ZnPt2Rh (space group #65) (biaxially strained by -3% in the (001) plane) was studied in DFT (PBEsol), where its average volume per atom equals 13.7 Å³ per atom.
LuY3Sb2Te2 (space group #8) was studied in PET-OMAD-S (machine-learned potential), where its average volume per atom equals 28.0 Å³ per atom.
Within rev-vdW-DF2, HfZnN2 (space group #156) (+4.5% uniaxial deformation along [0001]) is found to have an average volume per atom of 12.4 Å³ per atom.
Within hybrid DFT (HSE06), famatinite In0.25Ga0.75As (pressurized to 6 GPa) is found to have an average volume per atom of 22.5 Å³ per atom.
Within SOGGA, ordered LaOCl0.5Br0.5 (space group #99) is found to have an average volume per atom of 19.6 Å³ per atom.
Within hybrid DFT (HSE06), Ga3Ni2Co (space group #123) (pressurized to 2 GPa) is found to have an average volume per atom of 11.7 Å³ per atom.
Within r2SCAN+SOC, La2AgCu (space group Fm-3m) is found to have an average volume per atom of 26.1 Å³ per atom.
Zn4BeS5 (space group #119) was studied in PET-MAD-S 1.6 (machine-learned potential), where its average volume per atom equals 18.5 Å³ per atom.